Task: estimate the HSE06 on r²SCAN geometries result for an O atom (bonded to 1 In and 2 Ga at 1.84 to 2.16 Å) in amorphous oxide of In and Ga in the atomic ratio 1:1 (melt-quench model no. 4, without defects) (remark: such values missed their lab check; a learned potential made the glass).
Answer: ¹⁷O QCC (C_Q) 4.15 MHz

Q: What does HSE06 on r²SCAN geometries give for an O atom (neighbours Ga at 1.85 Å (which has 3 O), Zn at 1.92 Å (5 O), In at 2.14 Å (5 O), Zn at 2.16 Å (4 O); 2.58 Å from the defect) at an O vacancy (charge +1; the missing O was bonded to 1 In, 1 Ga and 2 Zn; nearest metals Ga at 1.8 Å, Zn at 2.1 Å, Zn at 2.1 Å, In at 2.7 Å and In at 3.2 Å) in amorphous form of InGaZnO₄ (remark: a learned potential made the glass; this form is never the stable one in HSE06)?
A: The l = 0 component of the spin population in the atom's PAW augmentation sphere is 0.006 electrons and the α minus β p-electron population in the atom's PAW sphere is 0.042 electrons.

Task: estimate the HSE06 result for a P dopant on a Se site in As₂Se₃ (arsenic triselenide) [C2/m, No. 12] (at the 4i position with 3 As nearest neighbours at 2.64 Å on average) (remark: this method missed its lab check).
Answer: highest stable charge q 1 e and lowest stable defect charge state -1 e

Q: What does r²SCAN give for GaN (gallium nitride) [P6₃mc, No. 186] (WZ phase, relaxed [21̄1̄0] tensile test, constant P = −2 GPa, σ and ε referenced to the hydrostatic state)?
A: The ΔH at tensile strain ε = 15% is 185.2 meV per atom, the ΔH at tensile strain ε = 17.5% is 239.8 meV per atom, the ΔH at tensile strain ε = 20% is 297.5 meV per atom, the ΔH at tensile strain ε = 22.5% is 357.0 meV per atom, the ΔH at tensile strain ε = 25% is 417.1 meV per atom and the ΔH at tensile strain ε = 27.5% is 476.8 meV per atom.

Q: What does r²SCAN+rVV10 give for the removal of one surface atom as CuF(g) on initially bare Cu(110), after adsorbing 5.6 F per nm² (0.72 nm² cell) (remark: not checked against measurements; an upper bound)?
A: The ΔE_removal at the most favorable site found, with any ligands drawn from the surface is 4.34 eV.

Task: estimate the transition-state theory on r²SCAN+rVV10 result for MoCl5 adsorbed on a full inhibitor layer of methanethiol (bound by MeSH → CH3S* + ½ H2; 6.2 per nm²) on bare TiN(100) (1.78 nm² cell, gas at 10 Pa) (remark: not checked against measurements; it binds more strongly between the inhibitors; its electronic state is in doubt; the adsorbed precursor is ionized, so this holds only at about one per cell; with estimated vibrations).
Answer: lg θeq for molecular adsorption at 400 °C, with no reactions considered -2.1

Q: What does r²SCAN give for an O atom (bonded to 3 Ga; 2.87 Å from the defect) (the lower in shift of 2 such) at an O vacancy (charge 0; the missing O was bonded to 2 In and 1 Ga; nearest metals Ga at 1.6 Å, In at 1.9 Å, In at 2.4 Å, Ga at 3.0 Å and Ga at 3.4 Å) in amorphous oxide of In and Ga in the atomic ratio 1:2 (remark: not checked against measurements; a learned potential made the glass; with the core hole its sign may differ)?
A: The initial-state O 1s binding energy relative to the average for oxygen in the defect-free film is 0.07 eV and the defect-induced initial-state shift in the O 1s binding energy of the same atom is -0.10 eV.

Q: What does optB88-vdW//rev-vdW-DF2 give for Al/Rh-terminated RhAl(110) with adsorbed AlH(CH₃)F (remark: the same calculation in rev-vdW-DF2 missed its lab check)?
A: The surface binding energy of the adsorbate, Eb (negative if bound) is -2.66 eV and the E_f (vs. Al(s), CH₄(g), HF(g), H₂(g)) is -3.17 eV.

Q: What does PBE0-D3(BJ)//ωB97X-D3(BJ) give for the gas-phase dissociation FeBr(CO)3 → Fe(CO)3 + Br (remark: not checked against measurements; a ground state's spin is unsure)?
A: The bond dissociation energy at 0 K is 3.00 eV.

Task: estimate the r²SCAN+rVV10 result for aniline adsorbed on Si(100)-(2×1), with one F on each dimer atom (molecularly adsorbed at 0.85 per nm²).
Answer: surface distortion energy 0.05 eV, distortion energy of the adsorbate, E_dist,ads 0.01 eV, interaction energy between the deformed adsorbate and the deformed surface -0.61 eV and nonlocal correlation contribution to the adsorption energy (dispersion) -0.26 eV

Task: estimate the B3LYP-D4/C-PCM result for aqueous Si–N cleavage in a silicon nitride cluster model (ring Si(OH)₂NH(SiH₂NH)₃, site Si(OH)₂-NH, etchant HF) (3 added explicit waters, c(etchant) = 1 mol/L, along the associative path) (remark: this method missed its lab check; ωB97M-V's Si-N barriers are far below those from measured etch rates).
Answer: ΔG(lower → upper point) at T = 25 °C using the barrier-determining pair from ωB97M-V 48.8 kJ mol⁻¹

Task: estimate the PBE0-D3(BJ)//ωB97X-D3(BJ) result for the gas-phase dissociative ionization e⁻ + SH(NMe2) → S(NMe2) + H⁺ + 2 e⁻ (remark: not checked against measurements).
Answer: minimum energy thermochemically required for the reaction at 0 K 16.42 eV

Task: estimate the r²SCAN molecular dynamics result for one impact of a neutral 5 eV H atom on fluorinated monoclinic HfO2(-111), with 18.3 F per nm² (incident along the normal, aimed at a point 0.1 Å from the highest Hf atom, on a line that passes 0.54 Å from F 1.8 Å above the top and 0.10 Å from Hf at the top, slab at 0 K) (remark: one trajectory, not a mean).
Answer: H projectile depth at deepest penetration (from the topmost host atom, positive downward) -1.38 Å, shortest distance reached between the projectile and any fluorine atom 0.77 Å, shortest distance reached between the projectile and any hafnium atom 1.98 Å and shortest distance reached between the projectile and any oxygen atom 1.53 Å

Q: What does RPBE on r²SCAN+rVV10 geometries give for one Ir atom on free-standing pristine monolayer 1T-ZrS2 (remark: the same calculation in r2SCAN+rVV10 missed its lab check; may not be converged)?
A: The transition-state energy relative to the isolated atom, for passage through the sheet is -2.80 eV.

Task: estimate the TASK on r²SCAN+rVV10 geometries result for 2H-WSe2 (P63/mmc) with V on 3.12% of the W sites (5.0×10²⁰ cm⁻³) (bulk layered crystal, periodic array of neutral dopants, at the undoped r2SCAN+rVV10 lattice, no spin-orbit coupling) (remark: not checked against measurements).
Answer: free-hole density normalized to the dopant density (p/N_dop) 1

Task: estimate the ωB97M-V/SMD//B3LYP-D4 result for the reaction of H₃O⁺(aq) with the GeO₂ model cluster Ge(OH)₂F-OGe(OH)₃ that hydrolyzes the Ge–O bond (3 added explicit waters, c(etchant) = 1 mol/L, along the associative path) (remark: this method missed its lab check; the change with temperature is unreliable; probably too high, as the hydronium must stay beside the bond).
Answer: free energy of activation ΔG_act (80 °C, max. rise from reactants or any prior minimum) 62.2 kJ mol⁻¹, lg(k/s⁻¹) per bond from Eyring theory at 80 °C and c(etchant) = 1 mol/L 3.7, free energy of activation ΔG_act (160 °C, max. rise from reactants or any prior minimum) 81.3 kJ mol⁻¹ and lg(k/s⁻¹) per bond from Eyring theory at 160 °C and c(etchant) = 1 mol/L 3.2